Computed values

* orthorhombic antimony selenide, B in an interstitial position (B_i): r²SCAN+rVV10 boron Bader net charge at a total defect charge of +3 0.81 e, boron Bader net charge at a total defect charge of +1 0.51 e, boron Bader net charge at a total defect charge of -1 0.51 e
* zircon-type ZrSiO4, B in an interstitial position (B_i): r2SCAN boron Bader net charge at a total defect charge of +3 2.43 e, boron Bader net charge at a total defect charge of +1 1.00 e, boron Bader net charge at a total defect charge of -1 -0.29 e, boron Bader net charge at a total defect charge of -2 -0.67 e, boron Bader net charge at a total defect charge of -3 -0.95 e